ordered Hf<sub>0.5</sub>Zr<sub>0.5</sub>N (P4/mmm), vanadium dopant on a Hf site, 1 in 8 by GGA-PBE (remark: doubtful) => net spin moment of the cell 1.456 μB, largest spin moment on one atom 1.430 μB
zinc orthosilicate-II, In<sub>Si</sub>, 1 in 4 by GGA-PBE => net spin moment of the cell 0.999 μB, largest spin moment on one atom 0.118 μB
ordered Mg<sub>0.5</sub>Zn<sub>0.5</sub>O (P3m1), neutral Va<sub>Mg</sub> (site 1 of 3), 36-atom cell by optB88-vdW (remark: doubtful: the moment doesn't fit the electron count, so bands are partly filled on this k-mesh) => net spin moment of the cell 1.744 μB, largest spin moment on one atom 0.450 μB
AlN (aluminium nitride), neutral H<sub>i</sub>, 36-atom cell by GGA-PBEsol => net spin moment of the cell 1 μB, largest spin moment on one atom 0.417 μB
ordered In<sub>0.5</sub>Ga<sub>0.5</sub>S<sub>0.75</sub>Se<sub>0.25</sub> (P3m1), Zn<sub>In</sub> (next to 1 In and 3 Se), under +1.5% of biaxial strain in the (0001) plane, 1 in 8 by PBE+D3(BJ) (remark: doubtful: the moment doesn't fit the electron count, so bands are partly filled on this k-mesh) => net spin moment of the cell 0.555 μB, largest spin moment on one atom 0.028 μB
ordered Sn<sub>0.375</sub>Si<sub>0.125</sub>Ge<sub>0.5</sub> (P3m1), Sb<sub>Ge</sub> (next to 1 Ge and 3 Si), 6.25% Sb by PBE0 (remark: doubtful) => net spin moment of the cell 0.000 μB, largest spin moment on one atom 0.000 μB
AlTaO<sub>4</sub> (aluminum orthotantalate) (C2/m), P<sub>O</sub> (site 1 of 4), 1 in 24 by DFT-LDA => net spin moment of the cell 1 μB, largest spin moment on one atom 0.661 μB
Y<sub>2</sub>CdP<sub>2</sub>Br<sub>2</sub> (R3m), Se<sub>Br</sub> (3-fold site), 12.5% Se by r²SCAN (remark: doubtful) => net spin moment of the cell 0.996 μB
wurtzite MgTe (P63mc), neutral Mg vacancy, 36-atom cell by GGA-PBEsol => net spin moment of the cell 2 μB, largest spin moment on one atom 0.198 μB
PbClI (Pnma), S substituting for Cl, 1 in 8 by r²SCAN => net spin moment of the cell 1 μB, largest spin moment on one atom 0.263 μB
MgZn<sub>2</sub>Te<sub>3</sub> (P3m1), La<sub>Mg</sub>, 1 in 4 by HSE (remark: doubtful) => net spin moment of the cell 0.005 μB, largest spin moment on one atom 0.001 μB
ZnAlInSe4 (I-4), N substituting for Se, 1 in 20 by r²SCAN => net spin moment of the cell 1 μB, largest spin moment on one atom 0.590 μB
BaSrHf2O6 (Cmmm), Fe substituting for Hf, 12.5% Fe by r²SCAN (remark: doubtful) => net spin moment of the cell 4 μB, largest spin moment on one atom 3.181 μB
Sn<sub>5</sub>Si<sub>7</sub> (P3m1), neutral Va<sub>Si</sub> (site 2 of 7), 36-atom cell by GGA-PBE (remark: doubtful) => net spin moment of the cell 0.216 μB, largest spin moment on one atom 0.012 μB
Cd5Se2Te3 (R3m), P substituting for Se (site 2 of 2), 16.7% P by GGA-PBE (remark: doubtful) => net spin moment of the cell 0.169 μB, largest spin moment on one atom 0.018 μB
ordered Ge<sub>1.5</sub>Si<sub>1.5</sub>N<sub>4</sub> (R3), neutral Va<sub>Si</sub>, 28-atom cell by GGA-PBEsol => net spin moment of the cell 4.001 μB, largest spin moment on one atom 0.492 μB
LiCr<sub>3</sub>O<sub>8</sub> (Pnnm), neutral Va<sub>Cr</sub> (4-fold site), 48-atom cell by r²SCAN (remark: not the ground state; doubtful) => net spin moment of the cell 8 μB
ordered CdS<sub>0.6</sub>Se<sub>0.4</sub> (R3m), neutral Va<sub>Cd</sub> (site 2 of 5), 30-atom cell by SCAN (remark: doubtful: the moment doesn't fit the electron count, so bands are partly filled on this k-mesh) => net spin moment of the cell 0.735 μB, largest spin moment on one atom 0.118 μB
Hf<sub>5</sub>SiN<sub>8</sub> (F-43m), Al<sub>Hf</sub> (6-fold site), 20% Al by WC (remark: doubtful: the moment doesn't fit the electron count, so bands are partly filled on this k-mesh) => net spin moment of the cell 0.844 μB, largest spin moment on one atom 0.140 μB
rock-salt silver monochloride (Fm-3m), Mn<sub>Ag</sub>, 1 in 16 by GGA-PBEsol (remark: doubtful: the moment doesn't fit the electron count, so bands are partly filled on this k-mesh) => net spin moment of the cell 4.963 μB, largest spin moment on one atom 4.279 μB
β-Si3N4 (P63/m), neutral N vacancy (site 1 of 2), 28-atom cell by GGA-PBE => net spin moment of the cell 1 μB, largest spin moment on one atom 0.051 μB
γ-trigermanium tetranitride (Fd-3m), Al<sub>Ge</sub> (4-fold site), 1 in 12 by r²SCAN => net spin moment of the cell 1 μB, largest spin moment on one atom 0.082 μB
Na<sub>2</sub>NiTiO<sub>4</sub> (P2/m), neutral Va<sub>Na</sub> (site 1 of 2), 32-atom cell by vdW-DF-C09 => net spin moment of the cell 7 μB
hexagonal trisodium antimonide, Pb<sub>Na</sub> (11-fold site), 1 in 18 by RPBE => net spin moment of the cell 1 μB, largest spin moment on one atom 0.121 μB
Al3As2Sb (Imm2), neutral Sb vacancy, 30-atom cell by DFT-LDA (remark: doubtful: the moment doesn't fit the electron count, so bands are partly filled on this k-mesh) => net spin moment of the cell 0.551 μB, largest spin moment on one atom 0.152 μB
GeSSe (P3m1), neutral Va<sub>S</sub> (site 2 of 2), 24-atom cell by PBE+D3(BJ) => net spin moment of the cell 0.083 μB, largest spin moment on one atom 0.012 μB
Hf2ZrSi3N8 (P1), neutral N vacancy (site 1 of 8), 28-atom cell by GGA-PBEsol => net spin moment of the cell 1 μB, largest spin moment on one atom 0.051 μB
BN (boron nitride), neutral Va<sub>N</sub> in a sheet, under +1.6% of biaxial strain in its plane, 32-atom cell by GGA-PBE => net spin moment of the cell 1 μB, largest spin moment on one atom 0.098 μB
MgMnO<sub>2</sub> (C2/m), Fe<sub>Mn</sub>, 1 in 8 by LDA+U => net spin moment of the cell 1 μB, largest spin moment on one atom 4.590 μB
K<sub>2</sub>PdBr<sub>4</sub> (dipotassium tetrabromopalladate) (P4/mmm), Cu<sub>Pd</sub>, 16.7% Cu by GGA-PBE => net spin moment of the cell 1 μB, largest spin moment on one atom 0.443 μB
ScRuFe2O6 (R3), neutral Fe vacancy (3-fold site), 40-atom cell by GGA-PBE (remark: doubtful) => net spin moment of the cell 2.179 μB, largest spin moment on one atom 3.436 μB
ordered LiTa<sub>0.5</sub>Nb<sub>0.5</sub>O<sub>3</sub> (R3), Hf<sub>Ta</sub>, 1 in 4 by LDA+U => net spin moment of the cell 0.986 μB, largest spin moment on one atom 0.108 μB